## monoclinic ZrO₂, Si at the Zr position complexed with interstitial O, charge -1, spin 1/2, about C1 symmetry, nucleus: Zr with 7 O at 2.08 to 2.21 Å, 3.28 Å from the atom with the most spin
DD-PBE0 on HSE06 geometries results
remark: this charge is never the stable one
⁹¹Zr quadrupole coupling constant C_Q: 32.8 MHz
spin density integrated over the atom's Voronoi cell: -0.001 electrons